DFT results

r²SCAN+rVV10//rev-vdW-DF2 predicts that the reaction Mo(CH2CHCHCH2)3(g) + 3/2 (CH3)2NNH2(g) → Mo(s) + 3/2 CH3NCH2(g) + 21/4 C2H4(g) + 3/2 HCN(g) (remark: this method missed its lab check, putting depositions too far uphill) has a ΔE$_{rxn}$ (electronic) of 3.25 eV, a thermodynamic driving force as ΔG of reaction at 200 °C, each gas at 1 bar of -2.04 eV, a thermodynamic driving force as ΔG of reaction at 300 °C, each gas at 1 bar of -3.04 eV and a thermodynamic driving force as ΔG of reaction at 400 °C, each gas at 1 bar of -4.02 eV.

r²SCAN+rVV10 gives coherently strained Au on Mg(0001) (3 ML thick) an electronic work function (EWF) of 5.03 eV, a minimum interatomic distance between the first monolayer and substrate Mg of 2.71 angstrom, a magnitude of the topmost atomic layer's Hirshfeld magnetic moment per atom (spin only) of 0.00 Bohr magnetons and a first moment of the top layer's d-projected DOS relative to E$_{F}$ of -3.39 eV.

ωB97M-V//ωB97X-D3(BJ) gives the gas-phase ion-pair formation e⁻ + HfF4(NCMe) → HfF4⁻ + MeCN⁺ + e⁻ (NCMe: acetonitrile) (remark: not checked against measurements) a thermodynamic energy threshold E$_{thr}$ at 0 K of 12.30 eV.

harmonic transition-state theory on optB88-vdW//rev-vdW-DF2 predicts that CH$_{2}$C(C)OH* dissociation to CHC(C)OH* + H* at the (111) surface of copper (remark: the same calculation in rev-vdW-DF2 missed its lab check on barriers) has a 200 °C forward rate constant, log10(k/s⁻¹) of -2.4, a 300 °C forward rate constant, log10(k/s⁻¹) of 0.2, a 400 °C forward rate constant, log10(k/s⁻¹) of 2.0 and a log10 of the site-normalized backward rate constant in s⁻¹ at unit coverages, 300 °C of 7.4.

r²SCAN + T-matrix and Boltzmann transport gives Al on C's site in C (Fd-3m) (charge -1, no free-carrier scattering) (remark: this method missed its lab check on dopants that give free carriers) a κ$_{lat}$(300 K) at a defect concentration of 1×10¹⁷ cm⁻³ of 2330 W/(m K), a lattice thermal conductivity (LTC) with 1 × 10^18 defects/cm^3 at T = 300 K of 2200 W/(m K), a phonon contribution to the thermal conductivity at 300 K with 1 × 10¹⁹ defects per cm³ of 1620 W/(m K), a phonon thermal conductivity at 300 K and a defect density of 1 × 10²⁰ cm⁻³ of 775 W/(m K) and a 300 K lattice thermal conductivity at a defect density of 1E21 cm-3 of 308 W/(m K).

LAK on r²SCAN geometries predicts that an O atom (bonded to 1 In and 2 Ga; 3.95 Å from the defect) at an O vacancy (charge +2; the missing O was bonded to 2 In and 1 Ga; nearest metals Ga at 2.0 Å, Ga at 2.4 Å, In at 2.4 Å, In at 3.0 Å and Ga at 3.0 Å) in amorphous In-Ga-Zn oxide (In:Ga:Zn = 1:3:2) (remark: such values missed their lab check; a learned potential made the glass; includes a lasting rearrangement of the glass) has a ¹⁷O NMR quadrupolar coupling parameter C_Q of 4.37 MHz.

ωB97X-D3(BJ) predicts that gaseous MoO(SiH3)(OH)Cl2 has a magnitude of the dipole moment of 1.27 D.

RPBE//r²SCAN+rVV10 gives the reaction B(C2H5)3(g) → B(C2H5)2* + C2H5* (dissociative adsorption; B(C2H5)2 goes to the N atom and C2H5 to the In atom) at two bonded surface atoms (bare In and bare N) on InN(10-10) surface without adsorbates (lateral cell area of 1.61 nm²) (remark: not checked against measurements) an energy of adsorption before reaction, with negative values for bound states of -0.02 eV and a reaction energy with the separated reactants as the zero of energy, to the product of -1.25 eV.

r²SCAN ΔSCF on HSE06 geometries gives an O atom (bonded to 3 Al at 1.78 to 1.79 Å; 2.5 Å from the defect's centre; 5.7 Å into the amorphous Al2O3 from the interface) at an O vacancy (charge +2; 4.5 Å into the amorphous Al2O3 from the interface) in a stack of cation-terminated In$_{0.5}$Ga$_{0.5}$As(001)/Al$_{2}$O$_{3}$ heterostructure (remark: atoms' shifts narrowly missed their lab check; one small model of the interface; the alloy is an ordered stand-in) a defect-induced shift in the O 1s binding energy of the same atom of 1.72 eV.

HSE06 (partly with r²SCAN force constants) + T-matrix and Boltzmann transport predicts that Pt on In's site in bixbyite In2O3 (Ia-3) (S6-symmetric In site, charge +1, no free-carrier scattering) (remark: the same calculation in r2SCAN missed its lab check on dopants that give free carriers; the defect's scattering is probably a little low) has a defect density required to reduce the lattice thermal conductivity by 10% at 300 K of 2.1e+20 cm⁻³.

PBE0-D3(BJ)//ωB97X-D3(BJ) predicts that gaseous MoO(OEt) (name: ethoxooxomolybdenum) (remark: the doublet is spin-contaminated, so the true gap may differ much) has an electronic energy of the doublet relative to the quartet of 0.59 eV.

rev-vdW-DF2//r²SCAN+rVV10 gives the ligand transfer O* + NbCl5 → O-NbCl4* + Cl*, which hands Cl to a top Zn atom (originally bonded to 3 O) on clean (10-10) facet of wurtzite-structure ZnO (A = 1.34 nm² per surface cell) (remark: not checked against measurements) an energy of adsorption before the reaction step (negative if bound) of -3.33 eV, a reaction energy with the separated reactants as the zero of energy of -3.51 eV and a reaction energy from the separated reactants to the product, at the best site found of -3.60 eV.

PBEsol on rescaled r²SCAN geometries predicts that the C-C pair (interstitial C) in Ir (Fm-3m) (108-site supercell, 2.85 Å apart, sharing 2 host neighbours, each C beside 6 Ir) (remark: not checked against measurements) has a binding energy of the complex (positive if association is favoured) of -0.210 eV.

ωB97M-V/SMD//B3LYP-D4 with no outer waters predicts that [Pt(NH$_{3}$)(H$_{2}$O)$_{3}$]²⁺(aq) (singlet, square-planar structure) has a Wiberg bond index (WBI) for Pt–N(ammonia) of 0.53, a min. Pt–O(aqua) Wiberg bond order (WBO) of 0.30 and a highest WBI among the Pt–H2O bonds of 0.37.

r2SCAN predicts that an H atom (of a hydroxyl; nearest O at 1.014 and 1.49 Å; its O has Zn at 1.97 Å (which has 4 O), Zn at 1.99 Å (5 O), Zn at 2.02 Å (3 O)) at interstitial H (charge -1; as a hydroxyl; nearest metals Zn at 2.2 Å, Zn at 2.3 Å, Zn at 2.4 Å, Zn at 2.6 Å and In at 2.8 Å) in amorphous In-Zn oxide (In:Zn = 1:3) (remark: such values missed their lab check, which had only other elements; a learned potential made the glass; it may ionize in a larger cell; metals trap two of the electrons, and in HSE06 such forms are almost never as stable as charge +1) has a ²H NMR quadrupolar coupling parameter C_Q of 0.161 MHz and a η (EFG) of 0.06.

r2SCAN gives wurtzite AlN with Ca on 4.17% of the cation sites and O on 4.17% of the anion sites (stress-free, one quasi-random Al46Ca2N46O2 cell) a static dielectric constant in the c-plane, strain-clamped of 7.90 and a static dielectric tensor component ε$_{33}$ at fixed strain of 9.54.